First-principles data

We ran GGA-PBEsol on NbTa2TiO8 (niobium tantalum titanium oxide) (P-1) and found that its mean interatomic distance between tantalum and its 6 nearest neighbouring atoms is 2.017 angstrom.
When TiPd2Te4Se2 (P3m1) is calculated with PBE+D3(BJ), the E_form is -0.4 eV atom⁻¹.
When zinc germanium nitride (P2_1/c) is calculated with HSE06@PBE, the calculated lowest direct bandgap is 3.013 eV. As measured, ZnGeN2 (orthorhombic, Pna21) has a band gap of 3.3 eV.
We ran PBEsol+D3 on the neutral copper interstitial in corundum-type indium sulfide (30-atom simulation cell, In-rich chemical potentials) (remark: doubtful: it includes the strain energy of another functional's geometry) and found that its defect formation enthalpy ΔH_f is 1.3 eV.
We ran GGA-PBEsol on MnP-type palladium monosilicide(100) surface (5.5 Å thin film) and found that its workfunction is 5.0 eV.
When TaNb3Co8 (P-4m2) is calculated with PW91, the DOS within ~0.4 eV of E_F is 1.444 states/eV per atom.
When a (0001) slab of cobalt (thickness of about 10 Å, with substitution of the outermost Co by Pd) is calculated with DFT-LDA, the workfunction is 5.4 eV.
We ran GGA-PBE on 3C-silicon carbide(110) surface (H-terminated 10.8 Å slab) and found that its electron affinity (EA) is 3.3 eV.
When the (110) face of CsRbPt3S4 (cesium rubidium platinum sulfide) (Fmm2) (5.5 Å thin film) is calculated with HSE06@PBE (remark: doubtful: the step to a band edge, which was taken from another method's bands, may not hold here), the calculated energy gap is 1.2 eV.
We ran DFT-LDA on an atomically thin sheet of ordered W0.5Mo0.5Te2 (Pmn2_1) (1-layer slab) and found that its DOS within ~0.2 eV of E_F is 0.187 states/eV per atom.
When In3ScO6 (R3) is calculated with DFT-LDA, the calculated energy gap is 2.1 eV.
We ran DFT-LDA on a neutral tellurium vacancy in MoSTe (P-3m1) (24-atom supercell, -0.8% in-plane biaxial strain, (0001)-oriented in the ordered crystal's frame) and found that its largest local magnetic moment (spin contribution) is 0.000 μB.